Calculated properties

| Formula | Space group | Method | Result | experimental value |
|---|---|---|---|---|
| chkalovite (Na2BeSi2O6) | - | r2SCAN shifted to the HSE06 gap | n (E ∥ a, λ = 589 nm) 1.55; refractive index n along [010] at λ = 589 nm 1.55; refractive index nc at 589 nm 1.54 | refractive index = 1.549 (chkalovite, at 589 nm, single listed index) |
| Rb3Fe2I8 | P1 | r2SCAN+U+rVV10 shifted to the HSE06 gap | refractive index at 589 nm in a direction 55° from the b axis 2.09; n (λ = 589 nm, E at 27° to a) 2.16; index of refraction at 589 nm for light polarized 44° from the c-axis 2.21 | - |
| BaBe2CdH8 | P-3m1, no. 164 | r2SCAN shifted to the HSE06 gap | n(E ⊥ c) at 589 nm 1.87; refractive index nc at 589 nm 1.91 | - |
| K2Pb2TeS2 | C2/m, no. 12 | r2SCAN shifted to the HSE06 gap with spin–orbit coupling | index of refraction at 589 nm for light polarized 49° from the c-axis 3.54; refractive index n along [010] at λ = 589 nm 2.34; n (λ = 589 nm, E at 26° to a) 2.53 | - |
| NaSrAsO4 | Pnma, no. 62 | r2SCAN shifted to the HSE06 gap | n (E ∥ a, λ = 589 nm) 1.64; refractive index n along [010] at λ = 589 nm 1.62; refractive index nc at 589 nm 1.65 | - |
| Mg2VN3 | C2/c | r2SCAN shifted to the HSE06 gap | RI (589 nm, ⊥ bc plane) 2.77; refractive index n along [010] at λ = 589 nm 2.98; refractive index nc at 589 nm 3.84 | - |
| CsMn(CO3)2 | P-1, no. 2 | r2SCAN+U shifted to the HSE06 gap | index of refraction at 589 nm for light polarized 43° from the c-axis 1.59; index of refraction at 589 nm for light polarized 48° from the c-axis 1.86; n (λ = 589 nm, E at 21° to a) 1.99 | - |
| BiIn2GaSe6 | C2/c, no. 15 | r2SCAN+rVV10 shifted to the HSE06 gap | n (λ = 589 nm, E at 45° to a) 3.30; refractive index n along [010] at λ = 589 nm 3.38; index of refraction at 589 nm for light polarized 23° from the c-axis 3.63 | - |
| Na3Mn2TaSe6 | C2/m | r2SCAN shifted to the HSE06 gap | n (E ∥ a, λ = 589 nm) 2.65; refractive index n along [010] at λ = 589 nm 2.76; refractive index n for 589 nm light polarised normal to (001) 2.96 | - |
| Tl4Ho3PuS8 | R-3m, no. 166 | r2SCAN+rVV10 shifted to the HSE06 gap | n(E ⊥ c) at 589 nm 2.56; refractive index nc at 589 nm 2.58 | - |
| Cs2Y2PuS6 | C2/m, no. 12 | r2SCAN+rVV10 shifted to the HSE06 gap | principal refractive index at 589 nm (axis nearly normal to the ab plane) 2.09; n (λ = 589 nm, E at 30° to a) 2.30; refractive index at 589 nm in a direction 30° from the b axis 2.35 | - |
| CsKCa2Bi2 | P4mm, no. 99 | r2SCAN shifted to the HSE06 gap with spin–orbit coupling | n(E ⊥ c) at 589 nm 3.40; refractive index nc at 589 nm 3.37 | - |
| C16H24Mn2N2O10 | P-1, no. 2 | r2SCAN+rVV10 shifted to the HSE06 gap | refractive index at 589 nm in a direction 48° from the b axis 1.58; n (λ = 589 nm, E at 33° to a) 1.59; index of refraction at 589 nm for light polarized 38° from the c-axis 1.73 | - |
| SrCaNp2O8 | P2/c, no. 13 | r2SCAN shifted to the HSE06 gap | index of refraction at 589 nm for light polarized 16° from the c-axis 2.23; n (λ = 589 nm, E at 28° to a) 2.28; refractive index n along [010] at λ = 589 nm 2.43 | - |
| TlCa2PuBr8 | P2/m, no. 10 | r2SCAN+rVV10 shifted to the HSE06 gap | index of refraction at 589 nm for light polarized 8° from the c-axis 1.83; refractive index n for 589 nm light polarised nearly normal to the b–c plane 1.85; refractive index n along [010] at λ = 589 nm 1.86 | - |
| BaLaNpO6 | P-31c | r2SCAN shifted to the HSE06 gap with spin–orbit coupling | n(E ⊥ c) at 589 nm 2.08; refractive index nc at 589 nm 1.92 | - |